1. (0 0 1) Rb2Sn3O7 surface in Pnma: r²SCAN+rVV10 electron affinity χ from a semilocal functional 2.86 eV, ionization potential (semilocal DFT) 5.28 eV
2. ilmenite-type MnGeO3 in R-3, gap: HSE06, wavelength: 589, thickness: 500: r²SCAN with independent particles and HSE06's gap, where absorption reaches 1 per μm (remark: by direct transitions alone, 0.57 eV above the indirect gap) photon energy at which the absorption coefficient reaches 1 μm⁻¹ 4.12 eV
3. tetragonal scheelite BiVO4: r2SCAN meta-GGA crystal density 7.05 g/cc, ΔE vs. competing phases -66 meV per atom, E_coh per atom 5.15 eV per atom; vs measured: BiVO4 (pucherite, Pbcn): density 6.57 g/cm³
4. Ca2Os3B5 in C2: r2SCAN meta-GGA shear modulus G 68 GPa, Young's modulus E 179 GPa
5. ZrV3O9 in Cc: r²SCAN+U formation energy per atom -2.7 eV per atom
6. ordered Cd0.5Zn0.5Se in P-4m2: a fit to the RPA's screening (on r²SCAN's bands) inverse screening length 1.20 Å⁻¹
7. Ti2Mo2C3 in C2/m: r2SCAN meta-GGA compression modulus 238 GPa
8. Ca2AlNbO6 in P21/c: r2SCAN meta-GGA high-frequency dielectric constant ε_∞ (r2SCAN) 4.24
9. (0 1 0) Y3Ni2Ge3 surface in Cmcm: the study of adsorption in HSE06 (starting from r²SCAN's structures) ΔE_O* (HSE06) -1.303 eV
10. CaNi2Ge2 in I4/mmm: r²SCAN, from the Fermi surface mean intraband plasma frequency 5.27 eV
11. K4SeCl2 in I41/amd, K vacancy: r²SCAN+rVV10, against HSE06's band edges acceptor ionisation energy (E_A − E_V) 1.46 eV, deepest defect level measured from the nearest band edge 1.46 eV
12. LiHgAsO4 in Pnma: r2SCAN meta-GGA compression modulus 71 GPa
13. orthorhombic PdSi: r2SCAN meta-GGA magnetic moment 0.0 μB per atom
14. ZrAl2Si in I-4m2, (112) surface: RPBE RPBE E_ads(H2, molecular) -0.34 eV
15. (1 1 0) Fe4Co5 surface in I4/mmm, slab: large: RPBE E_ads(O) from RPBE -0.357 eV
16. Pr2LuBi3 in P-3m1: r²SCAN+rVV10 (remark: 4f moments left out) magnetic moment 0.0 μB per atom